compound & space group & system & theory & ΔE_f [eV] \\
\hline
O₉Sc₄Y₂ & R3 & neutral scandium-on-yttrium antisite (7-fold site), 60-atom cell, from the pure elements & MACE-MPA-0 (machine-learned potential) & 0.2 \\
ordered Ge₀.₁₈₇₅Si₀.₈₁₂₅ & Cm & neutral hydrogen interstitial, 32-atom cell, Si-rich & SevenNet-0 (machine-learned potential) & 0.9 \\